DFT results

Compound & Symmetry & Theory & Remark & Energy of formation [eV/atom] \\
\hline
La$_{2}$I$_{3}$Br$_{3}$ & #174 & PET-MAD-S 1.6 (machine-learned potential) & - & -2.19 \\
intermetallic Pd$_{2}$In$_{7}$Sn$_{3}$ & #156 & PET-OMat-S (machine-learned potential) & - & -0.14 \\
PdMoSe$_{4}$ (palladium molybdenum selenide) & #10 & r²SCAN+rVV10 & - & -0.31 \\
Mg$_{2}$Zn$_{3}$S$_{4}$Se & #160 & PET-OMAD-S (machine-learned potential) & - & -1.02 \\
HfTiO$_{2}$ (hafnium titanium oxide) & #150 & PBEsol & - & -2.75 \\
La$_{5}$Os$_{3}$FeO$_{16}$ (lanthanum osmium iron oxide) & #2 & PBE+U & - & -2.76 \\
InBN$_{2}$ & #187 & rev-vdW-DF2 & - & 1.15 \\
Ru3Ni & Immm & PBE & doubtful: it includes the strain energy of another functional's geometry & 0.33 \\
CsCl-type PdMn & - & MACE-MPA-0 (machine-learned potential) & - & -0.24 \\
SnSiGe$_{2}$ & #115 & RPBE & - & 0.08 \\
Zn$_{5}$Se$_{2}$Te$_{3}$ & #119 & PET-OMAD-S+D3(BJ) (machine-learned potential) & - & -0.41 \\
K$_{2}$Sb$_{2}$Co$_{2}$O$_{7}$ & #12 & PBE+U & - & -1.66 \\